First-principles data

We ran PBEsol + defect scattering theory on the Rh(Si) defect in CoSi (P213) (remark: not checked against measurements; only the initial slope, as a whole at.% may add far less; may not be converged with the cell's size; it's magnetic in only some functionals) and found that its residual resistivity increase per at.% of defects, dilute limit is 826 μΩ cm per at.%. When ZnO (hexagonal, P63mc) with 2.78% Lu occupancy on the Zn site (1.2×10²¹ cm⁻³) (periodic array of neutral dopants, at the undoped r2SCAN lattice, no spin-orbit coupling) is calculated with HSE06 on r²SCAN geometries (remark: not checked against measurements), the Fermi energy above the conduction band edge for jellium doping of the pure host to the same electron density is 1.214 eV. When the loss of Br⁻ from WBr6 on gas-phase electron attachment to leave neutral WBr5 is calculated with PBE0-D3(BJ)//ωB97X-D3(BJ) (remark: not checked against measurements), the minimum energy thermochemically required for the reaction at 0 K is -1.81 eV. We ran DFT-LDA on polar orthorhombic (Pca21) Hf0.5Zr0.5O2 with Mo on 12.5% of the cation sites and compensating vacancies on 6.25% of the cation sites (stress-free, one quasi-random Zr14Hf12Mo4O64 cell) (remark: not checked against measurements; uncertain, as one strain is very soft) and found that its BH is 121 GPa and its Hill-averaged shear modulus is 81 GPa. When the Al(Ga) defect in β-Ga2O3 (C2/m) (tetrahedral Ga site, neutral, 1e20 defects/cm³) is calculated with r²SCAN + T-matrix and Boltzmann transport (remark: this method missed its lab check; the longest shear waves are probably too slow), the mean phonon scattering rate at 1 THz due solely to defect-induced IFC changes is 0.013 ns⁻¹. When the gas-phase dissociative ionization e⁻ + MoOCl(OH) → MoCl(OH) + O⁺ + 2 e⁻ is calculated with B2GP-PLYP-D3(BJ)//ωB97X-D3(BJ) (remark: not checked against measurements), the minimum energy thermochemically required for the reaction at 0 K is 20.56 eV. We ran r²SCAN with half a core hole on an O atom (neighbours Ga at 1.89 Å (which has 4 O), Zn at 2.10 Å (4 O), In at 2.24 Å (6 O), In at 2.27 Å (6 O)) in amorphous In-Ga-Zn oxide (In:Ga:Zn = 5:1:3) (defect-free, quenched sample 3, 1 eV broadening, energy scale calibrated to ZnO's measured peak) (remark: not checked against measurements; a learned potential made the glass) and found that its O K-edge absorption cross section at the 1st of 2 peaks is 1.10 Mb and its σ_peak (O K-edge, 2nd of 2 peaks) is 1.07 Mb. We ran rev-vdW-DF2//r²SCAN+rVV10 on the reaction Ru(EtCp)(dmpd) → C14H19Ru* + H* (by C-H scission; Ru(EtCp)(dmpd) = (2,4-dimethylpentadienyl)(ethylcyclopentadienyl)ruthenium) on Mo(110) (clean surface) (1.12 nm² cell) (remark: not checked against measurements) and found that its adsorbed-product state energy with respect to the isolated reactants is -3.95 eV. We ran r²SCAN-D4//PBE0-D3(BJ) on the gas-phase reaction W(OEt)5 → WH(OEt)4 + MeCHO (remark: not checked against measurements; the saddle lies below the separated products) and found that its ΔH‡ (298 K), one step is 150.0 kJ mol⁻¹. We ran rev-vdW-DF2//r²SCAN+rVV10 on the reaction O-H* + Ta(NMe2)5 → O-Ta(NMe2)4* + HNMe2 (first ligand exchange) on hydroxylated α-Al2O3(0001), with 15.3 bridging OH per nm² (1.37 nm² cell) (remark: not checked against measurements) and found that its adsorption energy prior to reaction, negative for binding is -0.75 eV, its reaction energy at the most stable site found, from separated reactants to separated products is -0.75 eV and its reaction energy ΔE, separated reactants → adsorbed products (before desorption) is 0.46 eV. We ran transition-state theory on HSE06-D3(BJ)//r²SCAN+rVV10 (no better than guessing on published processes) on the initial uptake of MoO2Cl2 after the inhibitor (dimethylamino)trimethylsilane (100 Pa; a full layer wherever it stays) on Cl-Si(100) (2×1, singly terminated dimer atoms) relative to a-HfO2 at a surface OH coverage of 6.7 nm⁻² (precursor at 10 Pa) (remark: r2SCAN+rVV10 missed its lab check on sticking probabilities; first steps on ideal surfaces, not a film's selectivity; one patch of a glass that a learned potential made; the limits are for a further step that takes 1 s or no time; this approach missed its lab check on selectivity) and found that its lower-bound log10 uptake selectivity (rate on Cl-terminated Si over rate on HfO2) at 250 °C is -13.6 and its upper-bound log10 relative uptake rate on Cl-passivated Si with respect to HfO2 at 250 °C is -7.3. We ran scalar-relativistic r²SCAN on an isolated Mo⁰–Hf⁰ atom pair (lowest electronic state found, positive if the Hf end is positive) and found that its μ at 1.4 Å separation is 0.34 D, its μ at 1.5 Å separation is 0.71 D, its μ at 1.6 Å separation is -0.80 D, its μ at 1.8 Å separation is -0.61 D, its μ at 2 Å separation is -0.75 D and its μ at 2.2 Å separation is -0.05 D.